Computed values

Hg₂ScSn (space group I4/mmm); r²SCAN+rVV10; shear modulus G 26 GPa; Young modulus 70 GPa
Ca₃N₈SrTi₃V (space group P2₁/m); r2SCAN; shear modulus G 47 GPa; Young modulus 126 GPa
Ga₄MnRu₄Zr (space group P4/mmm); r2SCAN; shear modulus G 90 GPa; Young modulus 230 GPa
Fe₃O₃(OH)₃·H₂O (space group P1); r²SCAN+U+rVV10; shear modulus G 62 GPa; Young modulus 157 GPa
Ti7CrGa8 (space group I4/mmm); r2SCAN; shear modulus G 64 GPa; Young modulus 160 GPa
Fe₂O₆W (space group R3m); r2SCAN; shear modulus G 35 GPa; Young modulus 94 GPa
Li₄Nb₂Ni₃O₁₆Pd₃ (space group Cm); r²SCAN+U; shear modulus G 63 GPa; Young modulus 164 GPa
HfN (space group P6₃/mmc); r2SCAN; shear modulus G 190 GPa; Young modulus 464 GPa [experiment: HfN (cubic, Fm-3m): shear modulus 202 GPa; HfN (rock salt, Fm-3m): Young's modulus 411 GPa]
RhSbY (space group Pnma); r2SCAN; shear modulus G 45 GPa; Young modulus 121 GPa
Ti6Fe7Zn5 (space group R-3m); r2SCAN; shear modulus G 82 GPa; Young modulus 203 GPa
SrMnN2 (space group P21/c); r2SCAN; shear modulus G 27 GPa; Young modulus 71 GPa
CaLaNi10 (space group P6/mmm); r2SCAN; shear modulus G 67 GPa; Young modulus 173 GPa
BiCuK₂ (space group Cmcm); r2SCAN; shear modulus G 8 GPa; Young modulus 21 GPa
LaPt (space group Cmcm); r2SCAN; shear modulus G 22 GPa; Young modulus 61 GPa
YAlB4 (space group Pbam); r2SCAN; shear modulus G 158 GPa; Young modulus 367 GPa
Sc3Ni4Pd8In (space group I4/mmm); r2SCAN; shear modulus G 67 GPa; Young modulus 175 GPa